Simulation summary

ordered Cs0.8K0.2Au (P4/mmm) by PET-MAD-S 1.6+D3(BJ) (machine-learned potential) => bulk modulus 14 GPa
AlCuF6 (R-3) by DFT-PBEsol => bulk modulus 51 GPa
Hf3S3Se2Te (R3) by rVV10 => bulk modulus 35 GPa
Ca2Zn3In (Cm) by MACE-MPA-0 (machine-learned potential) => bulk modulus 41 GPa